Computed values

## C40 TaSi2 (space group P6422, no. 181)
PW91 results
DOS within ~0.2 eV of EF: 0.364 states/eV per atom

## tetragonal SrPdCdGa2 (space group P4/nmm, no. 129), (110) surface plane, thickness t = 6.6 Å
revPBE results
remark: doubtful
DOS within ~0.2 eV of EF: 0.507 states/eV per atom

## Ag, (111) surface plane, thickness t = 14.0 Å
DFT-r2SCAN results
DOS within ~0.2 eV of EF: 0.266 states/eV per atom

## Hf3TiN2 (space group Amm2), (010) surface, 11.2 Å film
revPBE results
DOS within ~0.2 eV of EF: 0.760 states/eV per atom

## AuCuSb2 (space group P-3m1), (10-10) surface, 7.5 Å film
DFT-PBE results
DOS within ~0.2 eV of EF: 0.291 states/eV per atom

## ordered Ni2Ge0.5Si0.5, (010)-oriented film, approximately 10 Å thick, indexed in the ordered unit cell, with Sn on the outermost Ge sites
DFT-PBE results
DOS within ~0.2 eV of EF: 0.628 states/eV per atom

## orthorhombic TiPdSi2 (space group Pmc21, no. 26)
DFT (LDA) results
DOS within ~0.2 eV of EF: 0.435 states/eV per atom

## Mo, (111) surface plane, thickness t = 6.4 Å
LDA (VWN) results
DOS within ~0.2 eV of EF: 1.102 states/eV per atom

## delafossite PdCoO2 (space group R-3m), (11-20) surface, 4.2 Å film
DFT-PBEsol results
DOS within ~0.2 eV of EF: 0.882 states/eV per atom

## B1 TaC, (001) surface plane, thickness t = 17.9 Å
DFT (LDA) results
DOS within ~0.2 eV of EF: 0.318 states/eV per atom

## monoclinic Hf2TiN3 (space group C2/m, no. 12), (100) surface plane, thickness t = 19.9 Å
DFT-PBEsol results
remark: doubtful
DOS within ~0.2 eV of EF: 0.353 states/eV per atom

## D022 TaPd3 (space group I4/mmm, no. 139), (100) surface plane, thickness t = 5.9 Å
r²SCAN+rVV10 results
DOS within ~0.2 eV of EF: 0.741 states/eV per atom

## TaWSi4 (space group Cmmm), (010) surface, 8.0 Å film
DFT-PBE results
DOS within ~0.2 eV of EF: 0.373 states/eV per atom

## MnFeO2 (space group I41/amd)
DFT (LDA) results
DOS within ~0.2 eV of EF: 0.880 states/eV per atom
spin polarisation near the Fermi level: -36.00 %
largest single-site spin moment (m_max): 4.033 μ_B

## rhombohedral GeIn2Te4 (space group R-3m, no. 166)
LDA (VWN) results
remark: doubtful: the result may owe much to the strain of another method's geometry
DOS within ~0.2 eV of EF: 0.253 states/eV per atom

## orthorhombic CoNiB2 (space group Amm2, no. 38), (010) surface plane, thickness t = 8.8 Å
DFT (LDA) results
DOS within ~0.2 eV of EF: 0.538 states/eV per atom

## hexagonal close-packed Zr, (0001) surface plane, thickness t = 15.4 Å
DFT-PBEsol results
DOS within ~0.2 eV of EF: 1.294 states/eV per atom

## HfWN2 (space group P-6m2), (11-20) surface, 5.9 Å film
DFT-PBE results
DOS within ~0.2 eV of EF: 0.685 states/eV per atom

## cubic ScTaFe2 (space group Fm-3m, no. 225)
LDA (VWN) results
remark: doubtful
DOS within ~0.2 eV of EF: 0.319 states/eV per atom
Fermi-surface average of vF: 2.584 10⁵ m/s

## tetragonal TiTaNbC3 (space group I4mm, no. 107), (110) surface plane, thickness t = 8.9 Å
DFT-PBE results
DOS within ~0.2 eV of EF: 0.258 states/eV per atom

## Zr3Ga2 (space group P4/mbm), (100) surface, 3.7 Å film
DFT-PBE results
DOS within ~0.2 eV of EF: 1.675 states/eV per atom

## C49 TiSi2, (100) surface plane, thickness t = 3.5 Å
DFT-PBE results
DOS within ~0.2 eV of EF: 1.164 states/eV per atom

## monoclinic RuRhO4 (space group P21/c, no. 14), (001) surface plane, thickness t = 7.7 Å
DFT-PBE results
DOS within ~0.2 eV of EF: 0.538 states/eV per atom

## rhombohedral Ti4C3N (space group R-3m, no. 166), (11-20) surface plane, thickness t = 7.6 Å
DFT-PBE results
DOS within ~0.2 eV of EF: 0.334 states/eV per atom

## B32 LiAl, (110) surface plane, thickness t = 9.0 Å
DFT-PBEsol results
DOS within ~0.2 eV of EF: 0.308 states/eV per atom

## Ta2ReRu (space group Fm-3m), (110) surface, 6.8 Å film
DFT-PBEsol results
DOS within ~0.2 eV of EF: 0.811 states/eV per atom

## monoclinic CoNiSi2 (space group P21, no. 4), (001) surface plane, thickness t = 8.8 Å
DFT-r2SCAN results
DOS within ~0.2 eV of EF: 0.471 states/eV per atom

## orthorhombic TiWGe2Si2 (space group F222, no. 22)
DFT (LDA) results
DOS within ~0.2 eV of EF: 0.400 states/eV per atom

## HfZrZn (space group I4mm)
DFT-PBEsol results
DOS within ~0.2 eV of EF: 0.928 states/eV per atom
Fermi-surface average of vF: 3.439 10⁵ m/s
Hill shear modulus: 46.66 GPa
E_Hill: 123.0 GPa
C11: 163.1 GPa
C12: 77.27 GPa

## orthorhombic AgInBi (space group Imm2, no. 44), (100) surface plane, thickness t = 4.8 Å
DFT-r2SCAN results
DOS within ~0.2 eV of EF: 0.298 states/eV per atom

## tetragonal Fe2CoNi (space group P4/mmm, no. 123), (110) surface plane, thickness t = 8.2 Å
DFT-PBE results
DOS within ~0.2 eV of EF: 0.798 states/eV per atom
spin polarisation near the Fermi level: -65.38 %
largest single-site spin moment (m_max): 2.929 μ_B

## rhombohedral SbAs (space group R3m, no. 160), (11-20) surface plane, thickness t = 4.0 Å
DFT-PBE results
DOS within ~0.2 eV of EF: 0.280 states/eV per atom